Calculations on AuCuSnBi (P3m1) with PET-OMat-S (machine-learned potential) yield a softest optical mode frequency at q = 0 (negative if unstable) of 61.36 1/cm.
Calculations on Al2 Li1 Zn2 (P4/nmm) with PET-OMAD-S (machine-learned potential) yield a softest optical mode frequency at q = 0 (negative if unstable) of 52.63 1/cm.
With r2SCAN, we obtain for C14 TaCr2 a softest optical mode frequency at q = 0 (negative if unstable) of 84.81 1/cm.
Calculations on O6 Pb2 Ru1 Zr1 (R3m) with SevenNet-0 (machine-learned potential) yield a softest optical mode frequency at q = 0 (negative if unstable) of -105.4 1/cm.
Calculations on CdZnSSe (Pmc21) (+1.2% uniaxial strain along [010]) with PBEsol yield a softest optical mode frequency at q = 0 (negative if unstable) of 35.64 1/cm.
With SevenNet-0+D3(BJ) (machine-learned potential), we obtain for YAlO3 (R3m) a softest optical mode frequency at q = 0 (negative if unstable) of -80.77 1/cm.
Calculations on Ni2Si (Fm-3m) with PBE yield a softest optical mode frequency at q = 0 (negative if unstable) of 238.4 1/cm.
Calculations on a two-dimensional (2D) nanosheet of Te2 W1 with LDA yield a softest optical mode frequency at q = 0 (negative if unstable) of 121.2 1/cm.
Calculations on ordered In0.75Ga0.25Se (I-42m) (under biaxial strain of -0.5% in the (001) plane) with CHGNet 0.3.0 (machine-learned potential) yield a softest optical mode frequency at q = 0 (negative if unstable) of -55.63 1/cm.
Calculations on B1 Cl2 O3 Rb1 Zn2 (R32) with AM05 yield a softest optical mode frequency at q = 0 (negative if unstable) of 41.11 1/cm.
With PET-OMat-S (machine-learned potential), we obtain for Al3As2Sb (P3m1) a softest optical mode frequency at q = 0 (negative if unstable) of 38.25 1/cm.
With GFN1-xTB (tight binding), we obtain for SnSi (Pmma) a softest optical mode frequency at q = 0 (negative if unstable) of 18.34 1/cm.
Calculations on Al1 Bi1 Lu1 O6 Sc1 (R3) with SevenNet-l3i5 (machine-learned potential) yield a softest optical mode frequency at q = 0 (negative if unstable) of 110.1 1/cm.
With r2SCAN, we obtain for a two-dimensional (2D) nanosheet of S2 W1 (+2% in-plane biaxial strain) a softest optical mode frequency at q = 0 (negative if unstable) of 291.3 1/cm.
Calculations on Al1 Cu2 O4 Sc1 (P-3m1) with PBE yield a softest optical mode frequency at q = 0 (negative if unstable) of 61.98 1/cm.
Calculations on Cu1 S1 (P42/mmc) with LDA yield a softest optical mode frequency at q = 0 (negative if unstable) of 124.9 1/cm.